tetragonal AgAlGeO4 (space group I-4), +2.4% biaxial strain in the (001) plane; r²SCAN; energy relative to the unstrained structure: 4.109 meV/atom; average in-plane stress (σ_xx + σ_yy)/2 (tensile > 0): 1.976 GPa
tetragonal Nb8V (space group I4/mmm); PET-MAD-S 1.6 (machine-learned potential) (remark: without LO-TO splitting); ω_max(Γ): 185 cm-1